crystal & symmetry & system & functional & remark & result \\
\hline
Sb₄CuNiC₂S₄ & Cm & - & DFT-PBEsol & - & average bond length from Cu to its 4 closest atoms 2.235 Å; average bond length from Ni to its 4 closest atoms 2.150 Å \\
NbPd4 & I4/m & neutral Nb vacancy, 40-atom cell, Nb-rich & hybrid DFT (HSE06) & doubtful: it includes the strain energy of another functional's geometry & E_f 3.46 eV \\